Calculated properties

According to r²SCAN, PbPr2PdO7 in Imma (remark: 4f moments left out) has a magnetic moment per atom of 0.00 μ_B/atom. According to r²SCAN, CoNb8O9 in Pmmm has a magnetic moment per atom of 0.00 μ_B/atom. At the PBEsol level, Ca3Pt2 in P4/mbm shows a magnetic moment per atom of 0.00 μ_B/atom. According to r²SCAN, Ac2GaLaN3 in P21 has a magnetic moment per atom of 0.00 μ_B/atom. At the HSE06 level, Cu2Ga2MoO16W3 in Pc shows a magnetic moment per atom of 0.00 μ_B/atom. At the HSE06 level, MgZnSi2N4 in Pc shows a magnetic moment per atom of 0.00 μ_B/atom. According to r²SCAN+rVV10, CaO4Rb2Sn in Pbcm has a magnetic moment per atom of 0.00 μ_B/atom. At the r²SCAN level, O3SbSc in R-3 shows a magnetic moment per atom of 0.00 μ_B/atom.